formula  space group  system  theory  remark  result
SiC  F-43m  Fe on Si's site at the Si core of the 90° Shockley partial, Burgers vector 1/6⟨112⟩, line along ⟨110⟩, glide plane (111), core structure: glide set, with the double-period reconstruction, one defect per 12.3 Å of line  HSE06 on r²SCAN geometries  the same calculation in r2SCAN missed its lab check in Si  Eb to the dislocation (Eb > 0 attractive), EF − E_VBM = 0.64 eV 2.54 eV; Eb to the dislocation (Eb > 0 attractive), EF − E_VBM = 2.23 eV 0.99 eV
Si  Fd-3m  interstitial Si at the perfect screw dislocation, Burgers vector 1/2⟨110⟩, line along ⟨110⟩, core structure: glide set, reconstructed with a double period, one defect per 15.4 Å of line  r2SCAN  this method missed its lab check; may include the metastable core's own relaxation; the clean core has a lower form  binding energy to the dislocation (positive = attractive) for a mid-gap Fermi level, charge state 0 at the core and +2 in the bulk 2.50 eV; binding energy to the dislocation in charge state 0 (positive = attractive) 2.62 eV; binding energy to the dislocation in charge state -1 (positive = attractive) 2.90 eV
cubic GaAs  F-43m, No. 216  O_i at the As core of the Lomer edge dislocation, Burgers vector 1/2⟨110⟩, line along ⟨110⟩, glide plane (001), core structure: 5/7 ring, one defect per 16.0 Å of line  dielectric-dependent r²SCAN hybrid on r²SCAN geometries  the same calculation in r2SCAN missed its lab check in Si; may be much too strong, as the cell's other dislocations add to the shear; includes the potential of a charged line, which depends on the cell; the crystal between the cell's cores is strongly sheared  dislocation binding energy (positive = attractive), EF at 47% of the gap above the VBM, charge -2 at the core and 0 in the bulk 1.75 eV